First-principles data

Formula  System  Functional  Remark  Result
bare cubic TaN(100), distorted  surface Ta atom (bonded to 5 N, and to O of the adsorbate; 0.7 Å below the adsorbate-free surface's top heavy atom; one of 2 alike) beside intact adsorbed hexafluoroacetylacetone (enol), coverage 0.65 per nm²  r2SCAN ΔSCF on r2SCAN+rVV10 geometries  its lab check passed, but had no case like this; the thin slab distorts; the surface is metastable, as it has a lower form; the slab is probably too thin, so it may be 0.4 eV off  ΔE_B(Ta 4f7/2) relative to the substrate line 0.06 eV; Ta 4f7/2 initial-state shift vs. the substrate line -0.03 eV; final-state contribution to the Ta 4f7/2 core-level shift relative to the substrate peak 0.09 eV
α-cristobalite SiO2(101) with 4.9 single silanols per nm²  Ta atom (in Cl3HTa; bonded to H and 3 Cl, and to 2 O of the surface) of the adsorbed product of the step O-TaCl4* + SiH4 → O-TaHCl3* + SiH3Cl (earlier: TaCl5 binds at O-H and loses Cl as HCl), coverage 0.61 per nm²  PBEsol ΔSCF on r2SCAN+rVV10 geometries  not checked against measurements; the product may have lower forms; less sure for a transition metal in a compound  Ta 4f7/2 binding energy shift relative to Ta bonded to 5 Cl in gas-phase TaCl5 -1.20 eV
(2×2)-O_fcc/Ir(111) at θ_O = 0.25  Ta atom (in C10H28N5Ta; bonded to 5 N, and to O of the surface) of reacted Ta(NMe2)5 (split into C10H28N5Ta (on Ir and O) and 2 × H (on Ir)), 0.98 nm⁻² coverage  r2SCAN ΔSCF on r2SCAN+rVV10 geometries  not checked against measurements; other products may be lower; less sure for a transition metal in a compound  core-level Ta 4f7/2 binding-energy shift (relative to Ta bonded to 5 N in gaseous Ta(NMe2)5, after adding the adsorbate-free surface's work function) 0.70 eV; initial-state part of the Ta 4f7/2 shift (relative to Ta bonded to 5 N in gaseous Ta(NMe2)5, after adding the adsorbate-free surface's work function) 2.42 eV; final-state (screening) part of the Ta 4f7/2 shift (relative to Ta bonded to 5 N in gaseous Ta(NMe2)5, after adding the adsorbate-free surface's work function) -1.72 eV